With DFT-PBEsol, we obtain for Ni3Se2 in Cmcm, orthorhombic a density of electronic states g(E) within roughly 0.2 eV on either side of the Fermi level of 0.790 states/eV per atom.
Calculations on a sheet of TaMoS2Se2 (+4% uniaxial strain along a shortest lattice vector) with BEEF-vdW yield a density of electronic states g(E) within roughly 0.2 eV on either side of the Fermi level of 0.531 states/eV per atom, a strain energy per atom of 15.02 meV/atom and a 2D uniaxial stress σ (positive in tension) of 3.542 N/m.
Calculations on Sr2RuCuZn6 in C2/m with DFT-HSE06 yield a density of electronic states g(E) within roughly 0.2 eV on either side of the Fermi level of 0.317 states/eV per atom.
With DFT-PBEsol, we obtain for V4Mo3Ru in P4/mmm, tetragonal a density of electronic states g(E) within roughly 0.2 eV on either side of the Fermi level of 0.628 states/eV per atom.
Calculations on Pt6CdAl in P4/mmm, tetragonal (on the lattice of Pt6InAl) with DFT-r2SCAN yield a density of electronic states g(E) within roughly 0.2 eV on either side of the Fermi level of 0.778 states/eV per atom, a Hill shear modulus of 68.60 GPa, a Young's modulus (Voigt–Reuss–Hill average) of 186.6 GPa, an elastic stiffness c11 of 277.7 GPa, an elastic stiffness c12 of 201.7 GPa and an elastic stiffness c13 of 189.2 GPa.
With optB88-vdW, we obtain for Zr2IrRu3 in R-3m, rhombohedral (+0.75% biaxial strain in the (0001) plane) (remark: doubtful: the average over energy may be far from the value at the Fermi level itself, and can even change the other way) a density of electronic states g(E) within roughly 0.2 eV on either side of the Fermi level of 1.160 states/eV per atom.
With SCAN, we obtain for Ag2F3 in P4/mmm a density of electronic states g(E) within roughly 0.2 eV on either side of the Fermi level of 0.401 states/eV per atom.
With HISS, we obtain for Fe7Ni3 in C2/m, monoclinic (-1% uniaxial strain along [001]) (remark: doubtful: the cells may be in different spin or electronic states, so their differences needn't come from the stated change) a density of electronic states g(E) within roughly 0.2 eV on either side of the Fermi level of 0.283 states/eV per atom, a spin polarisation of the electronic states near the Fermi level of -28.90 % and a maximum site-projected spin moment of 3.160 μ_B.
With HSEsol, we obtain for Li7Cu in Pmmm (remark: doubtful: the k-mesh, or the interpolation on it, may be too coarse) a density of electronic states g(E) within roughly 0.2 eV on either side of the Fermi level of 0.344 states/eV per atom.
With LDA (VWN), we obtain for CaHgGe in P63/mmc a density of electronic states g(E) within roughly 0.2 eV on either side of the Fermi level of 0.175 states/eV per atom.
With DFT-r2SCAN, we obtain for PtB in R-3m, rhombohedral a density of electronic states g(E) within roughly 0.2 eV on either side of the Fermi level of 0.170 states/eV per atom and a Fermi-surface average of vF of 4.157 10⁵ m/s.
Calculations on RuNi3Al4 in P4/mmm with DFT-PBEsol yield a density of electronic states g(E) within roughly 0.2 eV on either side of the Fermi level of 0.467 states/eV per atom, a Hill shear modulus of 80.48 GPa, a Young's modulus (Voigt–Reuss–Hill average) of 210.7 GPa, an elastic stiffness c11 of 321.5 GPa, an elastic stiffness c12 of 66.47 GPa and an elastic stiffness c13 of 161.0 GPa.